Computed values

formula, space group, case, method, calculated minimum direct energy gap [eV], observed
orthorhombic tantalum niobium vanadium oxide TaNbV2O10, Amm2, +1% biaxial strain parallel to (001), PW91, 1.656, -
MgAl4ZrN6, Cm, -, PBE0@PBE, 5.629, -
shandite Co3InSnS2, -, +3% biaxial strain parallel to (11-20), PBE, 0.363, -
tetragonal zirconia, -, -, r²SCAN, 4.711, "ZrO2 (tetragonal, P42/nmc): smallest direct gap 5.87 eV (film, nanostructure, 5 nm layers in Al2O3 nanolaminate, Al2O3 absorption subtracted, optical transmission and reflection)"